Simulation summary

* Ca4Sn2S3O5 [Pm]: PBEsol (remark: doubtful: the cell and its end members may not have kept one structure) energy of mixing from Ca2SnO4 and Ca2SnS4 in the Pbam structure 114.4 meV/atom
* Ca2SnS3O [Pmc21]: LDA (remark: doubtful: it includes the strain energy of another functional's geometry) energy of mixing from Ca2SnO4 and Ca2SnS4 in the Pbam structure 180.1 meV/atom
* Ca2SnS2O2 [Pbam]: GAM (remark: doubtful: it includes the strain energy of another functional's geometry) energy of mixing from Ca2SnO4 and Ca2SnS4 in the Pbam structure 170.7 meV/atom